{"formula": "CH-precovered Ru(0001) (9.8 CH per nm²) with adsorbed NH2", "case": "1.02 nm² cell", "xc": "rev-vdW-DF2", "nearest surface Ru distance from adsorbate N [Å]": 2.10, "longest N-H bond length in the adsorbate [Å]": 1.03}
{"formula": "the gas-phase dissociation AlH2(SiMe3) → AlH2 + SiMe3", "xc": "ωB97M-V//ωB97X-D3(BJ)", "remark": "not checked against measurements", "D_0 [eV]": 2.99}